DFT results

[r2SCAN] substitutional As on Si sites at the (114)[1-10] symmetric tilt grain boundary of C11b-MoSi2, solute swapped for a Si atom 3.0 Å from the plane of the boundary, one per 0.81 nm² of boundary area (remark: not checked against measurements): segregation energy E_seg (zero: solute substituting in bulk MoSi2, negative: bound) = -0.05 eV
[r2SCAN] Mn substituting for Si at the coincidence interface of tetragonal MoSi2(110) with Si-terminated 3C-SiC(111), area per solute 0.71 nm², supercell with 4:9 surface cells, rotation angle 0.1°, in-plane strains in SiC of -2% and -2.3% (remark: not checked against measurements; an idealized interface, with no sites tried inside the SiC): segregation energy at the most stable site, relative to a substitutional site in bulk MoSi2 (negative = favorable segregation) = -1.02 eV